DFT results

Compound; Symmetry; Case; Method; Remark; Result
uncovered (111) face of iridium; -; "surface Ir atom (bonded to 9 Ir, and to 2 C of the adsorbate; 0.1 Å above the adsorbate-free surface's top heavy atom) beside intact adsorbed C2H2, adsorbed at an areal density of 0.98/nm²"; r2SCAN on r2SCAN+rVV10 geometries; -; "Bader charge of Ir (ground state) 0.06 e; Bader charge of Ir (with the core hole, counting its charge) -0.09 e"
interstitial Ir in amorphous Pd78Cu6Si16; -; relaxation started from the biggest holes in the network, averaged over sites; r2SCAN; a learned potential made the glass; "Bader charge of Ir (at the easiest hop's saddle) -0.81 e; Bader volume of Ir (at the easiest hop's saddle) 18.6 Å³; magnetic moment of Ir (at the easiest hop's saddle) 0.0 μB; distance from Ir to its nearest atom (at the easiest hop's saddle) 2.29 Å"
Ta; No. 229; Ir substituting for Ta at the unstable stacking fault for 1/2[1-11] slip on (110); r2SCAN; -; "Bader charge of Ir (on the site nearest the fault plane) -1.96 e; distance from Ir to its nearest atom (on the site nearest the fault plane) 2.714 Å; Bader charge of Ir (far from the fault) -1.98 e; distance from Ir to its nearest atom (far from the fault) 2.821 Å; relaxation volume (far from the fault) -5.6 Å³"
single Ir atom on free-standing graphene with a four-atom hole made by removing one C and the three atoms bonded to it, whose 6 rim atoms each carry one H; -; as adsorbed; r2SCAN+rVV10; -; "Bader charge of Ir 0.22 e; Hirshfeld moment of Ir 0.81 μB; net spin moment 1 μB; shortest Ir-C distance 2.01 Å"
single Ir atom on a pristine 2D InSe sheet, one monolayer thick and freestanding; -; as adsorbed; r2SCAN+rVV10; -; "Bader charge of Ir -0.34 e; Hirshfeld moment of Ir 0.49 μB; net spin moment 1 μB; shortest Ir-Se distance 2.30 Å; shortest Ir-In distance 2.57 Å"
Pt; No. 225; substitutional Ir solute on the Pt site at a coherent (111) twin boundary; r2SCAN; -; "Bader charge of Ir (on the site nearest the fault plane) 0.17 e; distance from Ir to its nearest atom (on the site nearest the fault plane) 2.766 Å; Bader charge of Ir (far from the fault) 0.19 e; distance from Ir to its nearest atom (far from the fault) 2.762 Å; relaxation volume (far from the fault) -1.1 Å³"
lone iridium atom on a free-standing one-layer 1H-NbS2 membrane with one missing S atom in the top face; -; deposited from above, final relaxed position; rev-vdW-DF2; -; "Bader charge of Ir -0.63 e; Hirshfeld moment of Ir 0.00 μB; net spin moment 0 μB; shortest Ir-Nb distance 2.48 Å"
interstitial Ir in amorphous TaC; -; relaxation started from the biggest holes in the network, averaged over sites; r2SCAN; a learned potential made the glass; "Bader charge of Ir (at the easiest hop's saddle) -0.36 e; Bader volume of Ir (at the easiest hop's saddle) 18.2 Å³; magnetic moment of Ir (at the easiest hop's saddle) 0.0 μB; distance from Ir to its nearest atom (at the easiest hop's saddle) 2.06 Å"